## CdAs₂Cl₂ (R-3m, rhombohedral)
r2SCAN+D4 results
shear modulus: 13 GPa
Young's modulus: 33 GPa